Calculated properties

Formula  Case  Functional  Remark  Surface density that minimises the energy per adsorbed molecule (2.04, 2.56 and 3.41 compared) [molecules/nm²]
clean α-Al$_{2}$O$_{3}$(0001) surface  ordered monolayer of the carboxylic acid C11H5F17O2 (R-COOH → RCOO* + H*, R = 1H,1H,2H,2H-perfluorodecyl, H* on a surface anion)  r2SCAN+rVV10 on rev-vdW-DF2 geometries  this kind of calculation missed its lab check; at one density or more, includes a rearrangement of the surface; at one density or more, a surface atom has sunk, which raises the work function, and another form may be as low  2.04